Computed values

HSE06 predicts that La3Al5O12 (Ia-3d) has a calculated min. direct gap of 5.20 eV.
HSE06 predicts that Al1 Bi2 H2 Li1 Sr2 (P-4m2, no. 115) has a calculated min. direct gap of 1.12 eV, a volumetric mass density of 5.78 g/cm3 and a decomposition energy ΔEd (compound minus competing phases) of 1 meV per atom.
HSE06 gives Cu2 Hf1 Te3 (C2/m, no. 12) a calculated min. direct gap of 0.38 eV, a calculated energy gap including spin-orbit interaction of 0.15 eV, a volumetric mass density of 7.33 g/cm3 and a decomposition energy ΔEd (compound minus competing phases) of 75 meV per atom.
HSE06+D3 gives Ge1 In2 S1 (I-42d, no. 122) a calculated min. direct gap of 0.81 eV, a calculated energy gap including spin-orbit interaction of 0.79 eV, a volumetric mass density of 5.19 g/cm3 and a decomposition energy ΔEd (compound minus competing phases) of 74 meV per atom.
r2SCAN+U gives Cr1 Mo1 O3 (R-3, no. 148) a calculated min. direct gap of 3.00 eV.
HSE06+D3 gives Ba1 Cd1 Sb2 Zn1 (Pnma, no. 62) a calculated min. direct gap of 0.56 eV, a volumetric mass density of 6.61 g/cm3 and a decomposition energy ΔEd (compound minus competing phases) of 16 meV per atom.
r2SCANh predicts that Be1 Cu1 O2 (P4_2/mmc, no. 131) has a calculated min. direct gap of 2.62 eV, a volumetric mass density of 5.03 g/cm3 and a decomposition energy ΔEd (compound minus competing phases) of 29 meV per atom.
HSE06 predicts that Ca2 Co3 N3 Sr1 (P4_2/mmc, no. 131) has a calculated min. direct gap of 0.68 eV.